Simulation summary

## bare amorphous InGaZnO4, surface Zn atom (bonded to 3 O, and to O of the adsorbate; 1.6 Å below the adsorbate-free surface's top heavy atom) beside intact adsorbed CoCp(CO)2, coverage 0.86 per nm²
r²SCAN ΔSCF on r²SCAN+rVV10 geometries results
remark: its lab check passed, but had no case like this; one small patch, and a learned potential made the glass; its calibration, in a metal, may not carry over; a bond of the surface opens
core-level Zn 2p3/2 binding energy (from the vacuum level of the adsorbate-free surface, calibrated to one measured line): 1027.37 eV

## hydroxylated wurtzite ZnO(0001) (5.6 bridging OH/nm²), surface Zn atom (bonded to 4 O, and to O of the adsorbate; 1.1 Å below the adsorbate-free surface's top heavy atom) beside reacted acetic acid (split into C2H3O2 (on Zn) and H (on O)), θ = 0.92 nm⁻²
r²SCAN ΔSCF on r²SCAN+rVV10 geometries results
remark: the slab has an unscreened polarization field; the slab's own field lowers the top's lines by roughly 0.2 eV against the substrate's; its calibration, in a metal, may not carry over; other products may be lower
core-level Zn 2p3/2 binding energy (from the vacuum level of the adsorbate-free surface, calibrated to one measured line): 1024.31 eV